TiTaO4(001) slab (P2/c, No. 13), 5.0 Å thick layer | optB88-vdW (remark: doubtful) | specific surface energy: 1.43 J m-2
NbPd6Zn (P4/mmm, No. 123) | HSE06 | electronic DOS in a window of about ±0.4 eV centered on the Fermi energy: 0.280 states/eV per atom
YNbAsO (P4/nmm, No. 129) | r2SCAN | volume: 17.6 A^3/atom
ScTiNi2 (P4/mmm, No. 123) | HSE06 | electronic DOS in a window of about ±0.4 eV centered on the Fermi energy: 0.584 states/eV per atom
Sc6ZrSe8 (I4/mmm), neutral Se vacancy (6-fold site), 30-atom cell | r2SCAN | average outward breathing displacement of the defect's nearest neighbours: -0.007 angstrom | maximum host-atom displacement Δr_max: 0.122 angstrom
Zr2S (P63/mmc), Hf substituting for Zr, 1 in 16 | AM05 | electronic DOS in a window of about ±0.4 eV centered on the Fermi energy: 0.578 states/eV per atom
YScAu2Ge2(11-20) slab (P3m1, No. 156), 8.7 Å thick layer | rMS-RPBEl | electronic DOS in a window of about ±0.2 eV centered on the Fermi energy: 0.281 states/eV per atom
SrIrZnO5 (C2/c, No. 15), neutral missing O atom (site 2 of 3), 32-atom supercell, referenced to the pure elements | MACE-MPA-0 (machine-learned potential) | formation enthalpy: 2.37 eV